GAM predicts that a neutral W self-interstitial (W<sub>i</sub>) in trigonal IrWNbO<sub>9</sub> [P3] (36-atom cell, chemical potentials of the pure elements) (remark: doubtful: it includes the strain energy of another functional's geometry) has a defect formation energy of -5.92 eV.
LDA gives a neutral Te-on-Pb antisite (site 7 of 7) in Pb7Se3Te4 [Cm] (42-atom cell, from the pure elements) (remark: doubtful: it includes the strain energy of another functional's geometry) a defect formation energy of 1.79 eV.
HSE06 predicts that a neutral Ga vacancy (V<sub>Ga</sub>) (4-fold site) in tetragonal AlGa<sub>3</sub>Pd<sub>4</sub>La<sub>2</sub> [P-4m2] (30-atom cell, chemical potentials of the pure elements) (remark: doubtful: it includes the strain energy of another functional's geometry) has a defect formation energy of 1.85 eV.
AM05 gives a neutral In-on-Bi antisite in In9SnBi2 [P4/mmm] (24-atom cell, from the pure elements) (remark: doubtful: it includes the strain energy of another functional's geometry) a defect formation energy of 0.08 eV.
HSE06 predicts that neutral N in an interstitial position (N<sub>i</sub>) in orthorhombic Al<sub>3</sub>Cu<sub>2</sub>NiIr<sub>2</sub> [Cmm2] (32-atom cell, chemical potentials of the pure elements) (remark: doubtful: it includes the strain energy of another functional's geometry) has a defect formation energy of 1.61 eV.
r²SCAN+rVV10 predicts that neutral O in an interstitial position (O<sub>i</sub>) in triclinic Zn<sub>11</sub>NiHf [P-1] (26-atom cell, chemical potentials of the pure elements) has a defect formation energy of -1.61 eV.
SevenNet-0 (machine-learned potential) predicts that a neutral O vacancy (site 2 of 2) in Pb2HfRuO6 [I4/m] (30-atom cell, from the pure elements) has a defect formation energy of 3.29 eV.
BLYP gives a neutral O self-interstitial (O<sub>i</sub>) in high-pressure hexagonal Li<sub>2</sub>CO<sub>3</sub> (36-atom cell, chemical potentials of the pure elements) (remark: doubtful: it includes the strain energy of another functional's geometry) a defect formation energy of 3.28 eV.
vdW-DF-cx predicts that a neutral Si vacancy (V<sub>Si</sub>) (4-fold site) in tetragonal Ir<sub>4</sub>TaCa<sub>2</sub>Si<sub>3</sub> [P-4m2] (30-atom cell, chemical potentials of the pure elements) (remark: doubtful: it includes the strain energy of another functional's geometry) has a defect formation energy of 3.25 eV.
r²SCAN+SOC gives neutral Ar in an interstitial position (Ar<sub>i</sub>) in tetragonal Al<sub>3</sub>TiHf<sub>12</sub> [P4/mmm] (32-atom cell, chemical potentials of the pure elements) (remark: doubtful: it includes the strain energy of another functional's geometry) a defect formation energy of 6.60 eV.
SOGGA predicts that a neutral In antisite on the Ni site (In<sub>Ni</sub>) (site 4 of 4) in tetragonal In<sub>2</sub>Ni<sub>9</sub>Sb [P4/mmm] (48-atom cell, chemical potentials of the pure elements) (remark: doubtful: it includes the strain energy of another functional's geometry) has a defect formation energy of 0.51 eV.
HSE06 predicts that a neutral Pt vacancy (V<sub>Pt</sub>) (8-fold site) in monoclinic Pd<sub>2</sub>Pt<sub>6</sub>La<sub>2</sub>P [Cm] (33-atom cell, chemical potentials of the pure elements) (remark: doubtful: it includes the strain energy of another functional's geometry) has a defect formation energy of 2.26 eV.
LDA gives a neutral Fe antisite on the Pt site (Fe<sub>Pt</sub>) in cubic PtFe<sub>3</sub> [Pm-3n] (32-atom host supercell, Fe-rich regime) (remark: doubtful: it includes the strain energy of another functional's geometry) a defect formation energy of 1.15 eV.
HSE06 gives a neutral Bi antisite on the W site (Bi<sub>W</sub>) in tetragonal WBi<sub>2</sub>O<sub>6</sub> [P4<sub>2</sub>/mnm] (36-atom cell, chemical potentials of the pure elements) (remark: doubtful: it includes the strain energy of another functional's geometry) a defect formation energy of 6.45 eV.
HSE06 predicts that a neutral Al vacancy (V<sub>Al</sub>) (4-fold site) in trigonal Al<sub>6</sub>IrSi<sub>2</sub> [P31m] (27-atom cell, chemical potentials of the pure elements) (remark: doubtful: it includes the strain energy of another functional's geometry) has a defect formation energy of 1.92 eV.
optB88-vdW gives a neutral Sc self-interstitial (Sc<sub>i</sub>) in tetragonal ScAsTe [P4/nmm] (24-atom cell, chemical potentials of the pure elements) (remark: doubtful: it includes the strain energy of another functional's geometry) a defect formation energy of 0.47 eV.
PET-OMat-S (machine-learned potential) predicts that a neutral Ru vacancy (V<sub>Ru</sub>) in hexagonal RuY<sub>3</sub>Ba [P6<sub>3</sub>/mmc] (30-atom cell, chemical potentials of the pure elements) has a defect formation energy of 1.99 eV.
r2SCAN gives a neutral Ni vacancy (V<sub>Ni</sub>) (next to 4 Co, 4 Fe and 4 Pt) in orthorhombic Ni<sub>2</sub>Pt<sub>3</sub>CoFe<sub>2</sub> [Pmmm] (32-atom cell, chemical potentials of the pure elements) a defect formation energy of 1.75 eV.
MACE-MPA-0 (machine-learned potential) predicts that a neutral Zn-on-Cd antisite (site 3 of 5) in Cd5Zn2S6Se [R3m] (42-atom cell, from the pure elements) has a defect formation energy of -0.29 eV.
SevenNet-0+D3(BJ) (machine-learned potential) gives a neutral Al vacancy (V<sub>Al</sub>) (site 2 of 6) in monoclinic Al<sub>6</sub>InYN<sub>8</sub> [Pm] (32-atom cell, chemical potentials of the pure elements) a defect formation energy of 8.47 eV.
OFR2 gives a neutral Al vacancy (V<sub>Al</sub>) (next to 8 Al and 2 Fe) in triclinic Al<sub>11</sub>FeLa [P-1] (26-atom cell, chemical potentials of the pure elements) (remark: doubtful: it includes the strain energy of another functional's geometry) a defect formation energy of 0.69 eV.
WC predicts that a neutral Nb vacancy (V<sub>Nb</sub>) in tetragonal MoNbO<sub>4</sub> [I-4m2] (30-atom cell, chemical potentials of the pure elements) (remark: doubtful: it includes the strain energy of another functional's geometry) has a defect formation energy of 4.57 eV.
r2SCAN predicts that a neutral Si antisite on the Co site (Si<sub>Co</sub>) (next to 3 Ge, 8 Ni and 2 Si) in monoclinic Ni<sub>6</sub>Co<sub>2</sub>SiGe<sub>3</sub> [Pm] (24-atom cell, chemical potentials of the pure elements) has a defect formation energy of 1.14 eV.
r²SCAN+D4 predicts that a neutral F vacancy (V<sub>F</sub>) in cubic SrFrF<sub>3</sub> [Pm-3m] (35-atom cell, chemical potentials of the pure elements) has a defect formation energy of 6.57 eV.